LiCdC$_{12}$ (No. 191), lead substituting for cadmium (Pb$_{\mathrm{Cd}}$), sublattice concentration 1/4 by PBEsol (remark: doubtful) → average bond length at the dopant site (12 nearest neighbors) 3.551 Å
barium lithium fluoride (No. 221), calcium substituting for barium (Ca$_{\mathrm{Ba}}$), sublattice concentration 1/8 by PBE (remark: doubtful: the result may have an error that comes from the set-up or the analysis) → average bond length at the dopant site (12 nearest neighbors) 2.757 Å
Cu5Al3 (C2/m), Zn substituting for Cu (next to 2 Al and 10 Cu), 1 in 15 by PBEsol → average bond length at the dopant site (12 nearest neighbors) 2.630 Å, ΔV$_{atom}$/V$_{atom}$ 0.809 %
Ba$_2$ZrTiO$_6$ (No. 99), yttrium substituting for barium (Y$_{\mathrm{Ba}}$), sublattice concentration 1/6 by LDA (remark: doubtful: the result may have an error that comes from the set-up or the analysis) → average bond length at the dopant site (12 nearest neighbors) 2.718 Å